We ran MACE-MPA-0 (machine-learned potential) on KNaSbH [P3m1] and found that its bulk modulus is 18 GPa.

When TiRuNiAl [F-43m] is calculated with PBEsol, the bulk modulus is 203 GPa.

When Sr3PN [Cm, No. 8] is calculated with PET-OMat-S (machine-learned potential), the bulk modulus is 32 GPa.

We ran PBEsol on Sr4AsSe2I [P2/m] and found that its bulk modulus is 39 GPa.

When Mg6InAl [P4/mmm] is calculated with PET-MAD-S 1.6 (machine-learned potential), the bulk modulus is 44 GPa.

We ran PBEsol on La3BiAs2 [Immm] and found that its bulk modulus is 64 GPa.

When ZnTiTa [P4/nmm] is calculated with PBEsol, the bulk modulus is 135 GPa.

When In4P2AsSb [I-4, No. 82] is calculated with r2SCAN, the bulk modulus is 58 GPa.

When Cs2Ba2BiSb [P-4m2] is calculated with PBEsol, the bulk modulus is 17 GPa.

We ran optPBE-vdW on thiophosphoryl trifluoride (PSF3) [Pmn2_1, No. 31] and found that its bulk modulus is 10 GPa.

When Ca2PtPd [P4/mmm, No. 123] is calculated with HSE12s, the bulk modulus is 63 GPa.

We ran PBEsol on Rb2NaInCl4 [P2/m, No. 10] and found that its bulk modulus is 20 GPa.